When MnSeS [No. 156] (superlattice with a 1 + 1 repeat) is calculated with HSE06, the maximum local spin moment is 3.629 μB.
When a sheet of Te2As2S (two layers, parallel, Te over As) is calculated with r2SCAN+D3(BJ), the CBM depth below vacuum is 3.94 eV.
When Eu$_2$Li$_2$Te$_2$HF [No. 115] (superlattice with a 1 + 1 repeat) is calculated with PBEsol0, the maximum local spin moment is 6.838 μB.
We ran r²SCAN on NaSrZnBi intermetallic [No. 216] and found that its calculated energy gap is 0.45 eV.
We ran PBEsol on AgScS$_2$ (silver scandium sulfide) [No. 122] and found that its electron band mass is 0.84 m₀.
We ran LDA on Pb3SnSeSTe2 [Pm, monoclinic] (periodic 2/2 multilayer) (remark: doubtful: it includes the strain energy of another functional's geometry) and found that its E$_{form}$ is -0.44 eV/atom.
In the lab, YAgTe2 (trigonal, CuScS2 type, P3m1) shows a density of 6.6 g/cm³ (X-ray). We ran HSE06 on YAgTe$_2$ (yttrium silver telluride) [No. 164] and found that its density is 6.507 g/cm³, its nearest-neighbor distance averaged over all atoms is 3.059 angstrom, its unit-cell parameter a is 4.346 angstrom, its length of lattice vector c is 7.050 angstrom and its average bond length from Y to its 6 closest atoms is 3.083 angstrom.
We ran r²SCAN on TaTiW$_2$ intermetallic [No. 51] (superlattice with a 2 + 2 repeat) and found that its reflectance R at λ = 589 nm is 44.87 %, its refractive index n (λ = 589 nm) is 2.669, its extinction coefficient κ (λ = 589 nm) is 2.430, its refractive index n (λ = 193 nm) is 1.239 and its extinction coefficient κ (λ = 193 nm) is 3.099.
When LiSmTe$_2$ (lithium samarium telluride) [No. 166] is calculated with PET-OMat-S (machine-learned potential), the c$_{44}$ is 13.07 GPa, the maximum zone-centre vibrational frequency of the computational cell is 193.8 cm⁻¹, the isotropic Poisson ratio (VRH) is 0.268, the polycrystalline P-wave velocity is 3.068 km s⁻¹, the isotropic aggregate V$_S$ is 1.728 km s⁻¹ and the Debye temperature (elastic) is 184.4 K.
We ran HSE06 on fergusonite LuNbO$_4$ [No. 15] and found that its atomic volume is 11.9 A^3/atom.
When SrYO$_2$I [No. 107] is calculated with HSE06, the unit-cell parameter a is 4.100 angstrom, the length of lattice vector c is 13.59 angstrom, the density is 4.876 g/cm³, the nearest-neighbor distance averaged over all atoms is 2.539 angstrom and the average bond length from I to its 22 closest atoms is 3.954 angstrom.
We ran r²SCAN on Ti$_2$Cu$_3$ intermetallic [No. 139] and found that its net magnetic moment μ is 0.26 Bohr magnetons per atom.
When Pd2AlCu [Pmma] (4 + 4 superlattice) is calculated with HSE06, the E$_{form}$ is -0.69 eV/atom.
We ran r²SCAN on BaSrMg4Cu2In2 [P4mm] (2 + 2 superlattice) (remark: doubtful: it includes the strain energy of another functional's geometry) and found that its E$_{form}$ is -0.18 eV/atom.
We ran r²SCAN on Sc$_3$AsS$_2$ [No. 71] and found that its atomic volume is 18.7 A^3/atom.
We ran HSE06 on ordered Sr$_{0.5}$Ca$_{0.5}$NbO$_3$ [No. 123] (superlattice with a 1 + 1 repeat) and found that its calculated energy gap is 0.00 eV.
We ran PBEsol on Ti$_2$C (titanium carbide) [No. 164] and found that its atomic volume is 12.9 A^3/atom.
When MgZnC (magnesium zinc carbide) [No. 166] (superlattice with a 2 + 2 repeat) is calculated with SevenNet-l3i5 (machine-learned potential), the atomic volume is 12.1 A^3/atom.
We ran r²SCAN on YbPd$_2$Pt intermetallic [No. 123] (remark: doubtful: two programs disagree under PBEsol) and found that its atomic volume is 16.4 A^3/atom.
We ran PET-OMat-S (machine-learned potential) on ordered Cd$_{0.5}$Hg$_{0.5}$Ru$_2$P [No. 38] (superlattice with a 1 + 1 repeat) and found that its G$_{Hill}$ is 42.55 GPa, its Hill Young's modulus E$_H$ is 115.9 GPa, its maximum zone-centre vibrational frequency of the computational cell is 459.6 cm⁻¹, its isotropic Poisson ratio (VRH) is 0.362, its polycrystalline P-wave velocity is 4.369 km s⁻¹ and its isotropic aggregate V$_S$ is 2.033 km s⁻¹.
When TiTaCN [C2/m] is calculated with HSE06, the N(E) within ~0.4 eV of E$_F$ is 0.295 states/eV per atom.
When PdRu intermetallic [No. 187] (superlattice with a 3 + 3 repeat) is calculated with HSE06, the N(E) within ~0.4 eV of E$_F$ is 0.784 states/eV per atom.
We ran r²SCAN on NbCuNi [Pma2] (2 + 2 superlattice) and found that its atomic volume is 13.1 A^3/atom.
We ran HSE06 on Pd4Ag2AlGa [Pmmm] (2 + 2 superlattice) and found that its calculated energy gap is 0.00 eV.